Calculated properties

antiperovskite Sc₃InN (space group Pm3̄m), (001) in-plane biaxial strain of -4.5% by PET-MAD-S 1.6 (machine-learned potential) => energy relative to the unstrained structure 52.07 meV/atom, average in-plane normal stress (+ tensile, − compressive) -11.99 GPa
TaWCSi (space group R3m) by PBE => volume 13.7 Å³/atom